First-principles data

r²SCAN+rVV10 gives Cs2MnAuSe4 (space group Amm2) a ΔEf of -0.82 eV/atom.

r²SCAN gives the calcium copper gallium germanide Ca₂Cu₄Ga₃Ge (space group P4̄m2) a ΔEf of -0.33 eV/atom.

r²SCAN predicts that the scandium platinum silicide Sc₂Pt₃Si₂ (space group Pbam) has a ΔEf of -1.27 eV/atom.

Experiment gives K3Fe(CN)6 (phase not stated) a formation enthalpy of -249.8 kJ/mol (298 K). r²SCAN predicts that monoclinic K3Fe(CN)6 (space group P21/c) has a ΔEf of -0.18 eV/atom.

r²SCAN+rVV10 gives Cs2ScInI6 (space group Fm-3m) a ΔEf of -1.39 eV/atom.

r²SCAN+rVV10 predicts that C₉H₆S₂ (space group P1̄) has a ΔEf of 0.07 eV/atom.

r²SCAN+U gives the magnesium aluminum chromium oxide Mg₁₄AlCrO₁₆ (space group Pmmm) a ΔEf of -2.89 eV/atom.

r²SCAN gives MgCd2RuO6 (space group P21/c) a ΔEf of -1.47 eV/atom.

r²SCAN+rVV10 predicts that intermetallic LaMgBi₂ (space group P4/mmm) has a ΔEf of -0.65 eV/atom.

r²SCAN gives Pa2O4S (space group R-3m) a ΔEf of -3.44 eV/atom.

r²SCAN+U gives the francium lithium cerium bromide Fr₂LiCeBr₆ (space group Fm3̄m) a ΔEf of -2.09 eV/atom.

r²SCAN predicts that Pb₂Cu₃B₄O₁₁ (space group P2/c) has a ΔEf of -1.80 eV/atom.

r²SCAN predicts that intermetallic Sc₄Zn₂InGa (space group R3̄m) has a ΔEf of -0.51 eV/atom.

r²SCAN+rVV10 gives the potassium cadmium bromide K₂Cd₃Br₈ (space group C2/m) a ΔEf of -1.32 eV/atom.

r²SCAN+U predicts that the bismuth iron titanium oxide Bi₇Fe₃Ti₃O₂₁ (space group Cm) has a ΔEf of -1.95 eV/atom.

r²SCAN gives Sc6IrAg5 (space group Cmmm) a ΔEf of -0.42 eV/atom.